First-principles data

FeIr7 [Fm-3m, cubic] | HSE06 (remark: not the ground state) | bulk modulus B 359 GPa
Ag3CuNi2Sn2 [Amm2] | PBEsol | bulk modulus B 127 GPa
PbGe3Si6 [Imm2] | PET-OMAD-S (machine-learned potential) | bulk modulus B 71 GPa
Ag2CdGeTe3Se [Cm, monoclinic] | MACE-MPA-0 (machine-learned potential) | bulk modulus B 35 GPa
HfTa2V3C6 [P4/mmm, tetragonal] | PBEsol | bulk modulus B 307 GPa
In3AlP2Sb2 [Pmm2, orthorhombic] | PBEsol | bulk modulus B 56 GPa
Al2Se3 [Imm2, orthorhombic] | r2SCAN | bulk modulus B 33 GPa
TaMoVCrC2 [P4mm] | PBEsol | bulk modulus B 286 GPa
YZrPb [P4/nmm, tetragonal] | PBEsol | bulk modulus B 76 GPa
Sb4Te4SeS [P2/m, monoclinic] | rVV10 | bulk modulus B 35 GPa
SrMg2PAs [P3m1, trigonal] | PBEsol | bulk modulus B 54 GPa
Cu2HgBrCl2I [P1, triclinic] | PBEsol | bulk modulus B 20 GPa
B4NP2As [Pm, monoclinic] | GFN1-xTB (tight binding) | bulk modulus B 187 GPa
Sr2LaNbO6 [R-3] | PBEsol | bulk modulus B 125 GPa
MgZnSi [P-62m, hexagonal] | HSE06 | bulk modulus B 70 GPa
LiAgZnIn [F-43m, cubic] | PET-OMAD-S (machine-learned potential) | bulk modulus B 65 GPa